Calculated properties

Compound, System, Method, Remark, Result
β-Si3N4(0001) substrate with reactive-site densities of 6.0 NH2/nm² and 6.0 NH/nm², "reaction N-H* + NiCp2 → N-Ni(C5H5)* + CpH (first ligand exchange), surface supercell of 1.50 nm²", HSE06-D3(BJ)//r²SCAN+rVV10, r2SCAN+rVV10 missed its lab check on barriers; a second program differs on some of this step's energies, "energy barrier measured from the adsorbed state 1.70 eV; ΔE‡ measured from the infinitely separated reactants 1.14 eV; reverse activation energy from the adsorbed products 0.71 eV; ΔE‡_overall, largest rise from any state to a subsequent one, desorption step included 1.70 eV"
otherwise H-saturated Ge(001)(2×1), "reaction CH2CH(CH3)2* → H* + CH2C(CH3)2(g) (β-hydride elimination; the group's β H atom goes to the Ge atom that bore the alkyl) at the two atoms of one dimer (Ge-CH2CH(CH3)2 and Ge-H), surface supercell of 2.56 nm²", HSE06-D3(BJ)//r²SCAN+rVV10 with a CCSD(T) cluster correction, not checked against measurements, ΔE‡ 3.41 eV; reverse activation energy from the adsorbed products 2.28 eV
silicon (100) surface in the 2×1 reconstruction with one hydrogen atom at each end of every dimer, "etch step (*Si)2(*SiH)CF + HF(g) → (*Si)2CHF + *SiHF (HF breaking the C-Si dimer bond; C in place of the reacting Si atom), in-plane cell area of 1.18 nm²", r²SCAN+rVV10, this method missed its lab check on barriers, activation energy E_a with respect to the adsorbed reactant state 1.73 eV
α-cristobalite SiO2(101) with 4.9 NH2 per nm², "reaction N-H* + ZrCp(NMe2)3 → N-Zr(C5H5)(NMe2)2* + HNMe2 (first ligand exchange), 1.63 nm² cell", HSE06-D3(BJ)//r²SCAN+rVV10, "r2SCAN+rVV10 missed its lab check on barriers; the surface is metastable, as it has a lower form", "reaction barrier with respect to the adsorbed initial state 0.49 eV; energy of the activated complex with the isolated reactants taken as zero -0.47 eV; reverse activation energy relative to the adsorbed products 0.52 eV; effective activation barrier E_eff (maximum height of any state above any preceding state, desorption included) 0.49 eV"
"Cl-covered Si(001)-2×1, strained by −1.5% in its plane", "reaction Sn (second layer) + Si (top layer) → Sn (top layer) + Si (second layer) (direct exchange between the top two layers; the two bonded atoms swap places directly, with no adatom or vacancy to help), 2.29 nm² cell", RPBE//r²SCAN+rVV10, not checked against measurements, "activation energy (largest minimum-to-saddle rise) 2.40 eV; reverse activation energy, taken as the largest rise from a minimum to a saddle point 2.51 eV"
"fluorinated monoclinic HfO2(-111), with 18.3 F per nm²", "ligand transfer F* + SnCl2 → Cl* + SnFCl, which hands Cl to a top Hf atom (originally bonded to 5 F and 3 O), 1.31 nm² cell", RPBE//r²SCAN+rVV10, "r2SCAN+rVV10 missed its lab check on barriers; a lower path may exist; the barrier may be largely the molecule's release from another site; the products lie above the transition state; the saddle covers only part of the step; the starting site has a lower form; the surface is metastable, as it has a lower form", "energy barrier from the adsorbed state 0.75 eV; relative energy of the transition state, with the separated reactants as zero 0.98 eV"
H-terminated Si(110) except at the reaction site, "reaction F* + H* → HF(g) (recombinative desorption) at two top atoms that face each other across a trough (Si-F and Ge-H), surface supercell of 1.25 nm²", RPBE//r²SCAN+rVV10, r2SCAN+rVV10 missed its lab check on barriers; the saddle may be that of another motion, "ΔE‡ 2.58 eV; reverse activation energy from the adsorbed products 0.01 eV; ΔE‡_overall, largest rise from any state to a subsequent one, desorption step included 2.58 eV"
monoclinic ZrO2(-111) ALD starting surface with 4.5 bridging hydroxyls (OH) per nm², "reaction O-H* + Ta(NtBu)(NEt2)3 → O-Ta(NtBu)(NEt2)2* + HNEt2 (first ligand exchange), surface supercell of 1.33 nm²", ωB97M-V//r²SCAN+rVV10, r2SCAN+rVV10 missed its lab check on barriers; a barrierless path may exist, "energy barrier measured from the adsorbed state 0.04 eV; ΔE‡ measured from the infinitely separated reactants -1.68 eV; reverse activation energy from the adsorbed products 1.14 eV; ΔE‡_overall, largest rise from any state to a subsequent one, desorption step included 0.48 eV"
clean (001)-oriented slab of monoclinic WO3, "etch step CCl4(g) → CCl3 (near the surface, with no covalent bond to it) + Cl (on 1 W), where the CCl3 is held as a cation (CCl4 breaking its C-Cl bond), cell area 1.08 nm²", RPBE//r²SCAN+rVV10, not checked against measurements; the saddle may be that of another motion, "energy barrier from the adsorbed state 1.23 eV; relative energy of the transition state, with the separated reactants as zero 1.77 eV; reverse barrier 0.14 eV; maximum energy climb along the reaction path, from any state to a later one 1.77 eV"
glassy Zn2SiO4, "reaction Si-O + NH3 → Si-NH2 + H-O of one molecule with one Si-O bond, one site chosen for a low-lying TS, bond length 1.63 Å, attacked Si neighbors: 4 O, leaving O neighbors: 1 Si + 2 Zn, angles to the bond: 112°, 141°", PBE0-D3(BJ) on r²SCAN+rVV10 geometries, "barely checked against measurements; a learned potential made the glass; other bonds change too; probably about 0.2 eV too low, to judge by coupled cluster on molecules; the search is unsure in glasses with a metal; includes the molecule's move from another atom, where it may react more easily; the attacked bond doesn't fully break", barrier height from the molecule's lowest-energy configuration adjacent to the bond 1.50 eV
glassy Ta2O5, "reaction Ta-O + CH3OH → Ta-OCH3 + H-O of one molecule with one Ta-O bond, for one representative 2.03 Å Ta–O bond, attacked Ta coordinated by 6 O, leaving O by 3 Ta, at 130° and 135° to the breaking bond", r²SCAN+rVV10, "barely checked against measurements; a learned potential made the glass; other bonds change too; probably about 0.2 eV too low, to judge by coupled cluster on molecules; the search is unsure in glasses with a metal; includes the molecule's move from another atom, where it may react more easily; the attacked bond doesn't fully break", barrier height from the molecule's lowest-energy configuration adjacent to the bond 1.65 eV
clean InAs(001)-β2(2×4), "reaction H2O(g) → OH* + H* (dissociative adsorption) at the two atoms of one dimer (bare As and bare As), dimer of the uppermost layer, lateral cell area of 2.96 nm²", rev-vdW-DF2//r²SCAN+rVV10, r2SCAN+rVV10 missed its lab check on barriers; a higher saddle may lie on the way; the adsorbed state is at another site, energy barrier measured from the adsorbed state 2.33 eV
clean GaN(11-20) surface, "reaction AsH3(g) → AsH2* + H* (dissociative adsorption; AsH2 goes to the Ga atom and H to the N atom) at two bonded surface atoms (bare Ga and bare N), simulation cell of area 1.14 nm²", r²SCAN+rVV10, this method missed its lab check on barriers; a higher saddle may lie on the way, reaction barrier with respect to the adsorbed initial state 1.11 eV; energy of the activated complex with the isolated reactants taken as zero 0.24 eV; reverse barrier 2.05 eV
ScF3(100) (5-fold-coordinated site), "ligand transfer F* + HI → I* + HF, which hands I to a top Sc atom (originally bonded to 5 F), cell area 1.62 nm²", rev-vdW-DF2//r²SCAN+rVV10, r2SCAN+rVV10 missed its lab check on barriers; a barrierless path may exist; a higher saddle may lie on the way; the saddle covers only a later part of the step; the saddle may be that of another motion, "energy barrier from the start of the reaction path 0.69 eV; relative energy of the transition state, with the separated reactants as zero 0.01 eV"
clean InN(000-1) surface with indium adatoms in a (2×2) arrangement, "reaction NH3(g) → NH2* + H* (dissociative adsorption; NH2 goes to the In adatom and H to the N rest atom) at an adatom and the nearest rest atom (bare In and bare N), surface supercell of 1.30 nm²", RPBE//r²SCAN+rVV10, r2SCAN+rVV10 missed its lab check on barriers, energy barrier measured from the adsorbed state 0.17 eV; ΔE‡ measured from the infinitely separated reactants -0.44 eV; reverse barrier 1.56 eV
bare GaAs(110) slab, "etch step (*As)2(*AsBr)GaBr → the surface without it + GaBr(g) (GaBr leaving; once the site has reacted with 1 Br2), in-plane cell area of 1.35 nm²", RPBE//r²SCAN+rVV10, not checked against measurements; a spin crossing wasn't calculated; a structure isn't fully relaxed; it's only for a move to another site; the saddle may be that of another motion, E_act 1.95 eV; reverse activation energy relative to the adsorbed products 1.11 eV
bare Co(0001), "reaction WCl5 → WCl4* + Cl* (dissociative adsorption), 0.84 nm² cell", RPBE//r²SCAN+rVV10, r2SCAN+rVV10 missed its lab check on barriers; its electronic state is in doubt, energy barrier measured from the adsorbed state 0.12 eV; reverse barrier 0.17 eV